[r²SCAN on r²SCAN+rVV10 geometries] hydroxylated m-HfO2(-111) with terminal and bridging OH coverages of 2.3 and 2.3 nm⁻², Hf atom (in C9H17HfN2O3; bonded to 2 N and 3 C, and to 2 O of the surface) of the adsorbed product of the step O-Hf(C5H5)(NMe2)2* + O3 → O-Hf(NMe2)2(C5H5O3)* (earlier: HfCp(NMe2)3 binds at O-H and loses NMe2 as HNMe2), surface coverage 0.76 nm⁻² (remark: the product may have lower forms): ground-state Bader charge of Hf = 2.35 e, Q_Bader of Hf (final state, incl. core-hole charge) = 2.32 e, core-hole-induced increase in the adsorbate's Bader electron count (overestimates CT) = 0.37